Formula, System, Functional, Remark, "E_t − E_v (+4/+3), a-InGaZn₄O₇ [eV]", "E_t − E_v (+3/0), a-InGaZn₄O₇ [eV]"
O-site N with added H close to the a-Al₂O₃/a-InGaZn₄O₇ interface, distance from interface 1 into the amorphous InGaZn₄O₇: 6.4 Å, TASK, one site in one model; the glass itself may hold the carrier; includes a wider rearrangement of the stack; its depth differs with its charge; the same calculation in HSE06 missed its lab check, 0.39, 0.22